Calculated properties

| Compound | Case | Method | Remark | Result |
|---|---|---|---|---|
| Mo thermal ALD on Mo(110) with MoCl5 as the precursor and H2 as the co-reactant | doses: 10 Pa for 2 s then 100 Pa for 10 s, with 5 s purges | a mean-field microkinetic model on rev-vdW-DF2 (worse than guessing on published processes) | this model missed its lab check; no growth of Mo; that may be false, as this functional puts deposition too far uphill | net Mo atom uptake per ALD cycle at 400 °C 0.063 atoms/nm² |
| Mo(C6H6)2/SiHCl3/H2 thermal ALD of MoSi2 on Si-terminated hexagonal MoSi2(10-11) | doses: 10 Pa for 2 s then 100 Pa for 10 s then 100 Pa for 10 s, with 5 s purges | a mean-field microkinetic model on rev-vdW-DF2 (worse than guessing on published processes) | this model missed its lab check; the model has no sink for the precursor's carbon, so any that stays limits growth; some by-products' volatility is assumed; no growth of MoSi2; that may be false, as this functional puts deposition too far uphill; the lack of growth may be false, as a ligand can't leave in the model | net Mo atom uptake per ALD cycle at 100 °C 0.00 atoms/nm²; net Si atom uptake per ALD cycle at 100 °C 0.00 atoms/nm²; net Mo atom uptake per ALD cycle at 200 °C 0.00 atoms/nm²; net Si atom uptake per ALD cycle at 200 °C 0.00 atoms/nm² |